r2SCAN gives ScPtGa$_5$ [P4/mmm] a number of 4p electrons per gallium atom in filled states of 2.1 and an E$_F$-referenced center of mass of the occupied Ga 4p partial DOS of -4.25 eV.